Computed values

Task: estimate the PBEsol on HSE06 geometries result for a complex of carbon replacing nitrogen and phosphorus replacing silicon in sinoite (disilicon dinitride oxide) (charge +1, spin 1/2, about C1 symmetry, nucleus: Si with 1 O at 1.69 Å and 3 N at 1.71 Å, 4.29 Å from the atom with the most spin).
Answer: net unpaired spin inside the atomic Voronoi polyhedron 0.002 electrons

Q: What does r²SCAN+rVV10 give for the band of the bend of SiH bonded to three Si (8 modes per cell) at the reacting site after the step BCl3(g) → BCl2* + Cl* (at two bonded surface atoms (bare Si and bare Si)) on Si(110) with adsorbed H covering the rest of the surface (slab model with a cell area of 1.3 nm²) (remark: the product may have lower forms)?
A: The lowest harmonic normal-mode frequency within the band is 594 1/cm and the highest harmonic frequency in the band is 653 1/cm.